Calculated properties

Crystal, Functional, Remark, Thermochemical threshold energy at 0 K [eV]
gas-phase dissociative ionization e⁻ + Si(CH2SiMe3)F3 → SiF3⁺ + CH2SiMe3 + 2 e⁻, CCSD(T)//ωB97X-D3(BJ), not checked against measurements, 13.50
gas-phase dissociative ionization e⁻ + Cr(CO)4(PMe3) → Cr(CO)4⁺ + PMe3 + 2 e⁻, r²SCAN-D4//ωB97X-D3(BJ), not checked against measurements; a ground state's spin is unsure, 9.73
the gas-phase dissociative ionization e⁻ + SbMe2(OSiMe3) → SbMe2 + OSiMe3⁺ (rearranged) + 2 e⁻, PBE0-D3(BJ)//ωB97X-D3(BJ), not checked against measurements, 9.60
the gas-phase dissociative ionization e⁻ + SbH(iPr)2 → Sb(iPr)2⁺ + H + 2 e⁻, CCSD(T)//ωB97X-D3(BJ), not checked against measurements, 9.96